First-principles data

Within HSE06+D3, C30H18 (space group P21/c) (at 6 GPa) is found to have a theoretical E$_{gap}$ of 2.76 eV.